According to HSE06+BSE, mercury(II) molybdate (#15) (+2.4% strain along the [100] axis, no transverse cell relaxation) has a binding energy of the lowest zero-momentum exciton of 0.616 eV and a RI at 589 nm (incl. excitons) of 2.410.

At the HSE06+BSE level, Ca1 O8 P2 Zr1 (#12) (in the SrZrP$_{2}$O$_{8}$ lattice) shows a binding energy of the lowest zero-momentum exciton of 1.157 eV, an energy of the lowest optically active exciton of 4.584 eV and a RI at 589 nm (incl. excitons) of 1.811.

According to HSE06+BSE, I2 Sr2 Te1 (#164) (+2% equibiaxial strain in (0001), other strain components zero) has a binding energy of the lowest zero-momentum exciton of 0.645 eV, an energy of the lowest optically active exciton of 3.480 eV and a RI at 589 nm (incl. excitons) of 2.348.

According to HSE06+BSE, Na2SnGeCl6 (R3) has a binding energy of the lowest zero-momentum exciton of 1.097 eV, an energy of the lowest optically active exciton of 3.629 eV and a RI at 589 nm (incl. excitons) of 2.017.